crystal & case & functional & remark & intrinsic-atomic-orbital (IAO) charge of O (ground state) [e] \\
\hline
orthorhombic HfO2(100) on amorphous Al2O3 & O atom (bonded to 1 Al at 1.75 Å and 2 Hf at 2.10 to 2.13 Å; at the interface) in a stack & HSE06 hybrid DFT & one small model of the interface & -0.82 \\